Formula  Space group  Case  Functional  Result
(010) Ta₃Nb₂C₅ surface  No. 71  6.7 Å film  DFT (PBEsol)  vacuum work function 3.55 eV
bcc iron  -  neutral hydrogen in an interstitial position, 32-atom cell, from the pure elements  DFT (PBEsol)  defect formation energy 0.17 eV
(112̄0) Cd₂Zn₃S₃Se₂ surface  No. 160  3.9 Å film  PET-OMat-S (machine-learned potential)  surface energy γ 0.21 J/m²
K  -  (110) film, about 11 Å thick, with Pb for the outermost K  PBEsol+D3  N(E) within ~0.2 eV of E_F 1.339 states/eV per atom
(100) rutile-type osmium dioxide surface  -  4.5 Å film  MACE-MPA-0 (machine-learned potential)  surface energy γ 1.58 J/m²
Sn₃Ge₄Si₃  No. 160  neutral germanium-on-tin antisite defect (next to 1 Ge and 3 Si), 30-atom cell, from the pure elements  DFT (PBEsol)  defect formation energy -0.16 eV
L12 TiCo3  Pm-3m  (111) surface, 4.1 Å film  DFT (PBEsol)  N(E) within ~0.2 eV of E_F 1.236 states/eV per atom; near-E_F spin polarization -48.60 %; maximum spin magnetic moment on a single atom 1.218 μ_B
W₂As₃  No. 12  substitutional silicon impurity at the arsenic site (site 2 of 3), 8.33% Si  DFT (PBE)  N(E) within ~0.4 eV of E_F 0.412 states/eV per atom